Calculated properties

DD-PBE0 on HSE06 geometries predicts that Hf on Al's site next to Zn on Al's site in wurtzite AlN (space group P63mc) (charge +1, spin 1/2, about Cs symmetry, nucleus: Al with 4 N at 1.89 to 1.90 Å, 2.89 Å from the atom with the most spin) (remark: the isotropic part lacks core polarization) has an isotropic hyperfine parameter a for ²⁷Al of 7.07 MHz and an axial part b of the aluminum-27 hyperfine interaction (A∥ = A_iso + 2b) of 0.41 MHz.
r2SCAN on HSE06 geometries gives the Zn_Al-F_O complex in alpha-Al2O3 (charge +1, spin 1/2, about C1 symmetry, nucleus: Al with 6 O at 1.83 to 1.99 Å, 1.91 Å from the atom with the most spin) (remark: the isotropic part lacks core polarization) an isotropic hyperfine parameter a for ²⁷Al of -18.0 MHz and an axial part b of the aluminum-27 hyperfine interaction (A∥ = A_iso + 2b) of 0.63 MHz.